DFT results

ordered BaZr₀.₂₅Ti₀.₇₅O₃ [Im-3m, No. 229] by rigid-ion Morse (force field) (remark: doubtful: the cell and its end members may not have kept one structure) → energy of mixing from BaTiO3 and BaZrO3 in the Pm-3m structure -3.559 meV/atom
ordered BaZr₀.₅Ti₀.₅O₃ [P4/mmm, No. 123] by HSEsol (remark: doubtful: it includes the strain energy of another functional's geometry) → energy of mixing from BaTiO3 and BaZrO3 in the Pm-3m structure 8.423 meV/atom